Calculated properties

CF2Sc2 (No. 166), +0.75% equibiaxial strain in (0001) by HSE06+D3 → lattice parameter a 3.287 angstrom, unit-cell edge length c 21.51 angstrom, ρ_calc 3.464 g/cm³, mean nearest-neighbour (NN) spacing 2.219 angstrom, shortest bond length from C to its first coordination sphere 2.274 angstrom, maximum first-shell bond length around carbon 2.274 angstrom
MoPt2-type Pt2W, uniaxial [100] strain of -2.25% by DFT (r2SCAN) → lattice parameter a 2.709 angstrom, b lattice parameter 4.001 angstrom, unit-cell edge length c 8.307 angstrom, ρ_calc 21.17 g/cm³, mean nearest-neighbour (NN) spacing 2.709 angstrom, shortest bond length from W to its first coordination sphere 2.709 angstrom
Nb3MoRu2 (Cmmm) by DFT (r2SCAN) → lattice parameter a 4.480 angstrom, b lattice parameter 13.48 angstrom, unit-cell edge length c 3.187 angstrom, ρ_calc 9.954 g/cm³, mean nearest-neighbour (NN) spacing 2.736 angstrom
Ag2TlBiCl6 (silver thallium bismuth chloride) (No. 146) by DFT (r2SCAN) → lattice parameter a 7.156 angstrom, unit-cell edge length c 19.18 angstrom, ρ_calc 4.930 g/cm³, mean nearest-neighbour (NN) spacing 2.733 angstrom, shortest bond length from Cl to its first coordination sphere 2.673 angstrom, maximum first-shell bond length around chlorine 3.155 angstrom
SrAuBi intermetallic (No. 36) by DFT (r2SCAN) → lattice parameter a 4.851 angstrom, b lattice parameter 8.396 angstrom, unit-cell edge length c 8.813 angstrom, ρ_calc 9.133 g/cm³, mean nearest-neighbour (NN) spacing 3.027 angstrom, mean interatomic distance between gold and its 3 nearest neighbouring atoms 2.809 angstrom
AsTeY (No. 129), at 3 GPa by DFT (PBEsol) → lattice parameter a 3.976 angstrom, unit-cell edge length c 8.800 angstrom, ρ_calc 6.956 g/cm³, mean nearest-neighbour (NN) spacing 2.938 angstrom, shortest bond length from As to its first coordination sphere 2.812 angstrom, maximum first-shell bond length around arsenic 2.988 angstrom
LaYCo (Immm), +1.6% uniaxial strain along [100] by DFT (r2SCAN) → lattice parameter a 3.677 angstrom, b lattice parameter 7.228 angstrom, unit-cell edge length c 11.86 angstrom, ρ_calc 6.046 g/cm³, mean nearest-neighbour (NN) spacing 2.687 angstrom, shortest bond length from La to its first coordination sphere 2.627 angstrom
HfZrSi2O8 (I-4), +1.2% biaxial strain in the (001) plane by DFT (r2SCAN) → lattice parameter a 4.786 angstrom, unit-cell edge length c 10.39 angstrom, ρ_calc 6.337 g/cm³, mean nearest-neighbour (NN) spacing 1.742 angstrom, shortest bond length from Zr to its first coordination sphere 2.172 angstrom, maximum first-shell bond length around zirconium 2.261 angstrom